First-principles data

crystal	symmetry	method	cell volume per atom [Å³/atom]
RhCu2Sn	C2/m, #12	MACE-MPA-0 (machine-learned potential)	14.6